Calculated properties

| Compound | Case | Functional | Remark | ²⁷Al Fermi contact coupling A_iso [MHz] | ²⁷Al anisotropic hyperfine constant b (A∥ = a + 2b) [MHz] |
|---|---|---|---|---|---|
| theta-Al2O3 | pair made of nitrogen replacing oxygen and an interstitial hydrogen atom, charge +1, spin 1/2, on the O site with 3 Al at a mean 1.79 Å, about C1 symmetry, nucleus: Al with 3 O at 1.72 to 1.85 Å and 1 N at 1.82 Å, 1.82 Å from the atom with the most spin | HSE06 hybrid DFT | this charge is never the stable one; the isotropic part lacks core polarization | -37.8 | -0.95 |
| w-AlN | pair made of magnesium replacing aluminum and silicon replacing aluminum, charge +1, spin 1/2, about C1 symmetry, nucleus: Al with 4 N at 1.86 to 1.91 Å, 1.9 Å from the atom with the most spin | DD-PBE0 on HSE06 geometries | the isotropic part lacks core polarization | -27.6 | 1.26 |